First-principles data

We ran HISS on substitutional Fe on the Al site in rhombohedral AlLaO3 (net spin 4 μB at charge +1 and 5 μB at charge 0) (remark: the carrier changes its orbital on the way; from an extrapolated curve; such barriers missed their lab check, and real ones can be far lower) and found that its height of the crossing point above the initial-state minimum in the configuration coordinate diagram, hole capture at q = 0 is 0.00 eV.

When a vacancy of Mg in MgO (space group Fm-3m) (net spin 1 μB at charge -1 and 0 μB at charge -2) is calculated with HISS (remark: the carrier changes its orbital on the way; from an extrapolated curve; such barriers missed their lab check, and real ones can be far lower), the height of the crossing point above the initial-state minimum in the configuration coordinate diagram, hole capture at q = -2 is 0.00 eV.

We ran HISS on substitutional Re on the Ga site in zinc-blende GaP (net spin 0 μB at charge 0 and 1 μB at charge -1) (remark: from an extrapolated curve; such barriers missed their lab check, and real ones can be far lower) and found that its classical barrier for electron capture at charge state 0 (configuration-coordinate diagram) is 0.18 eV.

When substitutional Fe on the B site in zinc-blende BN (net spin 5 μB at charge 0 and 4 μB at charge -1) is calculated with r2SCAN (remark: such barriers missed their lab check, and real ones can be far lower), the classical barrier for electron capture at charge state 0 (configuration-coordinate diagram) is 2.12 eV and the Marcus activation energy for electron capture by the defect in charge state 0 is 2.15 eV.

We ran HISS on As on O's site in monoclinic ZrO2 (space group P21/c) (on the O site with 4 Zr neighbours at a mean 2.21 Å, net spin 0 μB at charge +5 and 1 μB at charge +4, in a metastable form at charge +5) (remark: it has rearranged away from the named sites; one charge is never the lowest (negative U); an unsure charge correction; the carrier changes its orbital on the way; one vibration describes it poorly; the host also self-traps holes; such barriers missed their lab check, and real ones can be far lower) and found that its height of the crossing point above the initial-state minimum in the configuration coordinate diagram, hole capture at q = +4 is 0.11 eV and its hole capture barrier from Marcus theory (initial charge state +4) is 0.00 eV.

When a missing Ge atom in rutile GeO2 (net spin 1 μB at charge -3 and 0 μB at charge -4) is calculated with r2SCAN (remark: from an extrapolated curve; such barriers missed their lab check, and real ones can be far lower), the height of the crossing point above the initial-state minimum in the configuration coordinate diagram, hole capture at q = -4 is 0.35 eV.

When Cl on N's site in wurtzite AlN (space group P63mc) (net spin 0 μB at charge +2 and 1 μB at charge +1) is calculated with HISS (remark: from an extrapolated curve; such barriers missed their lab check, and real ones can be far lower), the classical barrier for electron capture at charge state +2 (configuration-coordinate diagram) is 0.00 eV and the Marcus activation energy for electron capture by the defect in charge state +2 is 0.00 eV.

When the vacancy–Te complex (v_As–Te_As) in zinc-blende GaAs (net spin 0 μB at charge +2 and 1 μB at charge +1) is calculated with DD-r2SCAN (remark: one charge is never the lowest (negative U); one vibration describes it poorly; from an extrapolated curve; such barriers missed their lab check, and real ones can be far lower), the classical barrier for electron capture at charge state +2 (configuration-coordinate diagram) is 0.08 eV.

We ran HSE06 on Mg on Hf's site next to a vacancy of O in HfZrO4 (space group Pc) (on the O site with 2 Hf + 1 Zr neighbours at a mean 2.11 Å, net spin 1 μB at charge +1 and 0 μB at charge 0) (remark: one charge is never the lowest (negative U); such barriers missed their lab check, and real ones can be far lower) and found that its classical barrier for electron capture at charge state +1 (configuration-coordinate diagram) is 2.38 eV.

We ran DD-r2SCAN on substitutional Sr on the Hf site in ferroelectric orthorhombic HfO2 (net spin 2 μB at charge +2 and 1 μB at charge +1, in a metastable form at charge +1) (remark: the same atoms are lower as another defect; from an extrapolated curve; such barriers missed their lab check, and real ones can be far lower) and found that its height of the crossing point above the initial-state minimum in the configuration coordinate diagram, hole capture at q = +1 is 0.01 eV and its hole capture barrier from Marcus theory (initial charge state +1) is 0.02 eV.

When the W–Hf complex (W_In–Hf_In) in monoclinic ZnGaInO4 (space group P2/m) (with its cations ordered, on the In site with 6 O neighbours at a mean 2.19 Å and the In site with 6 O neighbours at a mean 2.19 Å, net spin 1 μB at charge +3 and 2 μB at charge +2, in a metastable form at charge +3) is calculated with HSE06 (remark: the pair isn't bound at some charges; such barriers missed their lab check, and real ones can be far lower), the classical barrier for electron capture at charge state +3 (configuration-coordinate diagram) is 0.01 eV, the Marcus activation energy for electron capture by the defect in charge state +3 is 0.01 eV, the height of the crossing point above the initial-state minimum in the configuration coordinate diagram, hole capture at q = +2 is 0.63 eV and the hole capture barrier from Marcus theory (initial charge state +2) is 0.54 eV.

When the O–Pt complex (O_i–Pt_Si) in Si-I (net spin 0 μB at charge 0 and 1 μB at charge -1) is calculated with DD-r2SCAN (remark: such barriers missed their lab check, and real ones can be far lower), the classical barrier for electron capture at charge state 0 (configuration-coordinate diagram) is 0.06 eV, the Marcus activation energy for electron capture by the defect in charge state 0 is 0.05 eV and the hole capture barrier from Marcus theory (initial charge state -1) is 1.34 eV.